With DFT-r2SCAN, we obtain for InPt2Rh in No. 139 a real relative permittivity (n² − k²) at 633 nm of -2.8 and an imaginary part of the dielectric function at 633 nm of 24. Calculations on KFe(CO3)2 in R-3 with r2SCAN+U yield a largest sphere-integrated spin magnetisation of 4.06 μB. Calculations on AgAuSr in No. 62 with DFT-r2SCAN yield an optical reflectivity R at 450 nm of 64 %, an optical reflectivity R at 550 nm of 61 %, an optical reflectivity R at 633 nm of 56 % and an optical reflectivity R at 650 nm of 54 %. Calculations on O7P2VZn in No. 2 with r2SCAN+U yield an electric field gradient (EFG) V_zz at zinc nuclei of 7.82 ×10²¹ V/m², an EFG asymmetry parameter η at the Zn site of 0.42, a magnitude of C_Q(Zn) of 23.1 MHz, a highest Zn NQR frequency of 6.71 MHz, an electric field gradient (EFG) V_zz at vanadium nuclei of -2.11 ×10²¹ V/m² and an EFG asymmetry parameter η at the V site of 0.74. With DFT-r2SCAN, we obtain for AgAl2Ga6 in No. 187 an optical reflectivity R at 450 nm of 93 %, an optical reflectivity R at 550 nm of 93 %, an optical reflectivity R at 633 nm of 93 % and an optical reflectivity R at 650 nm of 93 %. With r2SCAN+U+rVV10, we obtain for BrMnO3Sr2 in No. 129 a site-resolved magnetic moment (Mn) of 3.35 μB. Experimentally, KO3P (phase not stated) has a refractive index of 1.465 (at 589 nm, in the basal plane). With r2SCAN shifted to the HSE06 gap, we obtain for potassium Kurrol's salt (KO3P) in No. 14 a refractive index n_b at 589 nm of 1.50, a refractive index at 589 nm for light polarized at 39° to a of 1.51 and a refractive index at 50° from [001] at a wavelength of 589 nm of 1.53. With r2SCAN+rVV10, we obtain for C13H15Cl2NO3Ru in No. 2 a cell volume per atom of 10.3 Å^3/atom.